Computed values

* CdS in #1, neutral V_Cd (site 3 of 6), supercell of 36 atoms, under cadmium-rich conditions: TM (remark: doubtful: it includes the strain energy of another functional's geometry) formation energy 3.85 eV
* AgGeAsO5 in #15, neutral H_i, 32-site supercell, all Δμ = 0 relative to the elemental phases: LDA (remark: doubtful: it includes the strain energy of another functional's geometry) formation energy -0.05 eV